Computed values

With r²SCAN, we obtain for the CuTi/a-HfO2 interface (remark: a learned potential made the glass; this method failed a lab check: effective work function on HfO₂) an effective workfunction Φ_eff of 3.70 eV.
Calculations on the W3Ta/a-HfO2 interface with r²SCAN (remark: a learned potential made the glass; this method failed a lab check: effective work function on HfO₂) yield an effective workfunction Φ_eff of 3.81 eV.
Calculations on AuW on amorphous HfO2 with r²SCAN (remark: a learned potential made the glass; this method failed a lab check: effective work function on HfO₂) yield an effective workfunction Φ_eff of 4.49 eV.
With r²SCAN, we obtain for CoCu on amorphous HfSiO4 (remark: a learned potential made the glass; this method failed a lab check: effective work function on HfO₂) an effective workfunction Φ_eff of 4.41 eV.